Simulation summary

B2GP-PLYP-D3(BJ)//ωB97X-D3(BJ) gives the gas-phase ion-pair formation e⁻ + ZrCl4(NCMe) → ZrCl3(NCMe)⁺ + Cl⁻ + e⁻ (NCMe: acetonitrile) (remark: not checked against measurements) a 0 K thermochemical limit for the reaction of 7.05 eV. scalar-relativistic LDA predicts that an isolated neutral Be–Cd atom pair (lowest electronic state found, relative to the separated-atom limit) (remark: not checked against measurements) has an interaction energy ΔE$_{int}$ at 0.4 Å of 773.3 eV, an interaction energy ΔE$_{int}$ at 0.45 Å of 563.9 eV, an interaction energy ΔE$_{int}$ at 0.5 Å of 423.3 eV, an interaction energy ΔE$_{int}$ at 0.6 Å of 252.6 eV, an interaction energy ΔE$_{int}$ at 0.7 Å of 154.3 eV and an interaction energy ΔE$_{int}$ at 0.8 Å of 94.10 eV. r2SCAN with HSE06 band edges gives the aluminum interstitial ($\mathrm{Al_{i}}$) in alpha-Ga$_{2}$O$_{3}$ (R-3c) (remark: a further charge may be stable; a lower state may be missing) a highest stable charge q of 3 e and a minimum stable charge state of 0.00 e. DD-r2SCAN gives a gold-on-silicon substitution ($\mathrm{Au_{Si}}$) in 4H-SiC (h configuration on the Si sublattice, M(q = -1) = 2 μ_B, M(q = -2) = 1 μ_B) (remark: such values missed their lab check) a photon energy of vertical emission on electron capture at charge -1, if radiative of 0.92 eV, an E$_{abs}$ for electron photoemission to the conduction band from q = -2 (vertical) of 1.46 eV, a vertical emission energy for radiative hole capture at charge state -2 of 2.04 eV and a vertical photoionization energy for hole emission from charge state -1 of 2.58 eV. ωB97M-V/SMD//B3LYP-D4 with no outer waters gives [Cu(C$_{2}$H$_{4}$NO$_{2}$)(H$_{2}$O)$_{3}$]+ in water (square pyramidal, doublet, ligand bound by 1 O on N and 1 carbonyl O, protonated at amide N; ligand, in any protonation state: acetohydroxamate) a q$_{IAO}$(Cu) of 1.43 e, an intrinsic atomic orbital charge on the acetohydroxamate ligand of -0.66 e, a mean net charge per inner-sphere water molecule in the intrinsic atomic orbital basis of 0.08 e, a max q$_{IAO}$(H) of 0.443 e and a N$_{α}$ − N$_{β}$ on Cu of 0.74. harmonic transition-state theory on optB88-vdW//rev-vdW-DF2 gives the reaction TiBr$_{4}$* + H* → TiBr$_{3}$* + HBr* on the N/Ti-terminated TiN(100) surface (remark: the same calculation in rev-vdW-DF2 missed its lab check on barriers; freeing the products takes more than this barrier; only an estimate, as no saddle converged; a reactant or product has no intact minimum) a log10 of the forward rate constant in site⁻¹ s⁻¹ at 200 °C and unit coverages of -7.5, a log10 of the forward rate constant in site⁻¹ s⁻¹ at 300 °C and unit coverages of -3.7 and a log10 of the forward rate constant in site⁻¹ s⁻¹ at 400 °C and unit coverages of -1.1. scalar-relativistic PBE0 predicts that an isolated pair of neutral F and Re atoms (lowest electronic state found, head-on collision, by centre-of-mass energy) (remark: not checked against measurements) has a classical turning point at 300 eV of 0.696 Å, a classical turning point at 1000 eV of 0.4974 Å and a classical turning point at 3000 eV of 0.3397 Å. HSE06//r2SCAN+rVV10 gives the reaction 1/2 F2(g) → F(surface) on F-adsorbed diamond(100) (θ = 19.8 F/nm², clean starting surface: 2×1, symmetric dimers) (1.01 nm² supercell) (remark: r2SCAN+rVV10 missed its lab check on metals; a rebuilt layer, which a real surface needn't reach; r2SCAN+rVV10's magnetism here may be an artefact; this coverage is unstable against its neighbours, or a lower structure was missed) a mean reaction energy between zero coverage and this coverage of -3.02 eV and a mean ΔE$_{rxn}$ from 15.8 nm⁻² up to this coverage of -0.23 eV. r²SCAN gives polar orthorhombic (Pca21) HfO2 with Y on 6.25% of the cation sites, Si on 3.12% of the cation sites and compensating vacancies on 1.56% of the O sites (stress-free, one quasi-random Hf29Y2SiO63 cell) an average low-frequency dielectric constant at constant strain of 21.9, a static dielectric tensor component ε$_{11}$ at fixed strain, with 1 along the long axis a of 19.0, a b-axis static k value at fixed strain of 23.5 and a low-frequency dielectric constant along [001], the polar axis, at constant strain of 23.3. harmonic transition-state theory on optB88-vdW//rev-vdW-DF2 predicts that the β-Mo$_{2}$N(001) surface reaction Mo(NH$_{2}$)(OH)(ad) + H(ad) → Mo(NH$_{2}$)(ad) + H$_{2}$O(ad) (Mo/N termination) (remark: the same calculation in rev-vdW-DF2 missed its lab check on barriers; a much lower path may exist) has a log10 of the reverse rate coefficient in s⁻¹ per surface site at 300 °C, for unit coverages of the reacting species of 8.0. r2SCAN+rVV10 predicts that H2 adsorbed on a full inhibitor layer of acetylacetone (enol) (bound by Hacac + OH* → C5H7O2* + H2O; 2.8 per nm²) on wurtzite CoO(0001) with 5.7 bridging OH per nm² (a model of cobalt's native oxide) (1.40 nm² cell) (remark: this method missed its lab check on layers' densities and losses) has an E$_{ads}$ of the molecule (negative = bound) of -0.10 eV. B2GP-PLYP-D3(BJ)//ωB97X-D3(BJ) gives the gas-phase dissociation Fe(acac) → Fe + acac (acac: acetylacetonato) (remark: not checked against measurements; a ground state's spin is unsure) a bond dissociation energy D_0 of 3.46 eV.